Simulation summary

crystal	symmetry	case	functional	remark	result
FeCoNi	Imm2, no. 44	-	PBEsol	-	density of states N(E) averaged over approximately EF ± 0.2 eV 1.135 states/eV per atom; average electron speed at the Fermi level 2.453 10⁵ m/s; spin polarization around the Fermi energy -67.70 %; largest on-site spin moment 2.495 μB
rocksalt TiN	-	biaxially strained by +1.5% in the (110) plane	LDA	-	density of states N(E) averaged over approximately EF ± 0.2 eV 0.406 states/eV per atom; average electron speed at the Fermi level 7.189 10⁵ m/s; ΔE vs. the undeformed cell 8.164 meV/atom; mean biaxial stress (tension positive) 9.338 GPa
Li₂AgSn	F4̄3m, no. 216	pressure: 20 GPa	TPSS	-	density of states N(E) averaged over approximately EF ± 0.2 eV 0.210 states/eV per atom; average electron speed at the Fermi level 11.56 10⁵ m/s
PdCo₃GeSi₃	R3, no. 146	+2% biaxial strain parallel to (0001), zero out-of-plane strain	PBE	-	density of states N(E) averaged over approximately EF ± 0.2 eV 0.451 states/eV per atom; ΔE vs. the undeformed cell 10.57 meV/atom; mean biaxial stress (tension positive) 6.400 GPa
GeBiSbTe₄	R3m, no. 160	+0.8% axial strain in the [11̄00] direction	rev-vdW-DF2	doubtful	density of states N(E) averaged over approximately EF ± 0.2 eV 0.176 states/eV per atom
GaAl2	I4/mmm	+0.8% uniaxial strain along [100]	PBE	doubtful: the k-mesh, or the interpolation on it, may be too coarse	density of states N(E) averaged over approximately EF ± 0.2 eV 0.348 states/eV per atom; average electron speed at the Fermi level 13.30 10⁵ m/s
Mn₆AlGaC₂	Fm3̄m, no. 225	-	PBE	doubtful	density of states N(E) averaged over approximately EF ± 0.2 eV 0.715 states/eV per atom
Ge2PbC3	-	sheet, +1.2% biaxial strain in its plane	RPBE	-	density of states N(E) averaged over approximately EF ± 0.2 eV 0.161 states/eV per atom
CaZnGeBi₂	P6̄m2, no. 187	-	r²SCAN+rVV10	-	density of states N(E) averaged over approximately EF ± 0.2 eV 0.388 states/eV per atom
ZrVS₂Se₂	Pm, no. 6	+2% axial strain in the [001] direction	PBE+D3(BJ)	-	density of states N(E) averaged over approximately EF ± 0.2 eV 0.473 states/eV per atom; spin polarization around the Fermi energy 78.23 %; largest on-site spin moment 1.096 μB; ΔE vs. the undeformed cell 2.557 meV/atom; stress along the uniaxial loading direction (positive for tension) 2.125 GPa
RuNiCo₂	P4/mmm, no. 123	pressure: 6 GPa	vdW-DF	-	density of states N(E) averaged over approximately EF ± 0.2 eV 1.672 states/eV per atom; spin polarization around the Fermi energy -14.06 %; largest on-site spin moment 1.484 μB
CdSnSSe	P4/mmm, no. 123	pressure: 2 GPa	LDA	-	density of states N(E) averaged over approximately EF ± 0.2 eV 0.178 states/eV per atom; average electron speed at the Fermi level 7.800 10⁵ m/s